Calculated properties

| Compound | Space group | Case | Theory | Result |
|---|---|---|---|---|
| calcium metavanadate | No. 12 | -4.5% biaxial strain in the (001) plane, other dimensions held | HSE06 | computed E_g 4.60 eV |
| Ca4NSbTe | Cmcm | - | r²SCAN | directionally averaged hole effective mass (harmonic mean) 0.311 m0 |